Formula  Space group  Case  Functional  Remark  E_surf [J/m^2]
Dy2Tl  Pmmn, #59  (1 0 1) facet  r2SCAN  perhaps lowered by a distortion  1.06
HfCuSiAs  P4/nmm  (001) surface  PBEsol  -  1.51